When MnP-type PdGe (space group Pnma) is calculated with DFT-LDA, the density of states within about 0.2 eV of the Fermi level is 0.255 states/eV per atom.
When the (0001) surface of hcp Zn (space group P63/mmc) (20.9 Å film) is calculated with DFT (PBEsol), the density of states within about 0.2 eV of the Fermi level is 0.190 states/eV per atom.
We ran DFT (PBEsol) on the (100) surface of TaW (space group Cmmm) (9.6 Å film) and found that its density of states within about 0.2 eV of the Fermi level is 1.219 states/eV per atom.
When TiTaC2 (space group R-3m) is calculated with DFT (PBE), the density of states within about 0.2 eV of the Fermi level is 0.294 states/eV per atom and the mean Fermi velocity is 6.831 10⁵ m/s.